Within r2SCAN+rVV10//rev-vdW-DF2, WCl2 adsorbed on W(110) (remark: the same calculation in rev-vdW-DF2 missed its lab check) is found to have a reaction energy of formation from solid tungsten, gaseous HCl and gaseous H<sub>2</sub> of -2.91 eV.
Within RPBE//r2SCAN+rVV10, the etch step HCl(g) → Cl (on 1 Mo) + H (on 2 Mo) (HCl splitting its H-Cl bond, starting over Mo and S) on monolayer MoS2, with one top S in 16 missing (lateral cell area of 1.40 nm²) (remark: not checked against measurements) is found to have an E<sub>a</sub> from the adsorbed state of 1.01 eV, a transition state energy with respect to the separated reactants of 1.12 eV, an E<sub>a</sub>,rev of 0.35 eV and a maximum energy climb along the reaction path, from any state to a later one of 1.12 eV.
Within optB86b-vdW on r2SCAN geometries, Co on Ru's site in Ru (space group P63/mmc) (remark: not checked against measurements) is found to have a dissolution energy of Co, referenced to bulk Co of 0.38 eV.
Within LAK on r2SCAN geometries, a Zn atom (bonded to 4 O; 2.23 Å from the defect) at interstitial H (charge -1; as a hydroxyl; nearest metals Zn at 2.2 Å, Zn at 2.7 Å, In at 2.7 Å, Zn at 2.7 Å and Zn at 2.8 Å) in amorphous In-Ga-Zn oxide (In:Ga:Zn = 1:1:4) (remark: such values missed their lab check; a learned potential made the glass; it may ionize in a larger cell; metals trap two of the electrons, and in HSE06 such forms are almost never as stable as charge +1) is found to have a ⁶⁷Zn NMR quadrupolar coupling parameter C_Q of 34.8 MHz.
Within CCSD(T)//ωB97X-D3(BJ), the gas-phase ion-pair formation e⁻ + Sb(SiMe3) → Sb⁻ + SiMe3⁺ + e⁻ (remark: not checked against measurements) is found to have a 0 K thermochemical limit for the reaction of 7.48 eV.
Within RPBE//rev-vdW-DF2, MoO<sub>2</sub>Br(a) → MoOBr(a) + O(a) on the Mo(321) facet (remark: this method puts whole depositions too far uphill) is found to have an energy of reaction with all species adsorbed separately of -0.53 eV.
Within scalar-relativistic r2SCAN, an isolated pair of neutral B and V atoms (lowest electronic state found, positive if the V end is positive) is found to have a μ at 0.35 Å separation of 2.04 D, a μ at 0.4 Å separation of 1.71 D, a μ at 0.45 Å separation of 1.47 D, a μ at 0.5 Å separation of 1.44 D, a μ at 0.6 Å separation of 1.81 D and a μ at 0.7 Å separation of 2.42 D.
Within r2SCAN with a full core hole, an O atom (neighbours Ga at 1.91 Å (which has 4 O), Zn at 1.92 Å (4 O), Ga at 1.94 Å (4 O), Zn at 2.43 Å (4 O); 2.71 Å from the defect) at an O vacancy (charge +2; the missing O was bonded to 2 In and 2 Zn; nearest metals In at 2.0 Å, Zn at 2.2 Å, Zn at 2.3 Å, Ga at 3.4 Å and Ga at 3.8 Å) in amorphous InGaZnO4 of low density (5.24 g/cm³) (1 eV broadening, energy scale calibrated to ZnO's measured peak) (remark: not checked against measurements; a learned potential made the glass; includes a lasting rearrangement of the glass) is found to have an O K-edge absorption cross section at the 1st of 4 peaks of 1.50 Mb, a σ<sub>abs</sub> at O K-edge peak 2 of 4 of 0.60 Mb, an O K-edge XAS peak height (absolute cross section, 3rd of 4 peaks) of 0.58 Mb and a cross section at the 4th of 4 maxima in the O K-edge XANES of 0.51 Mb.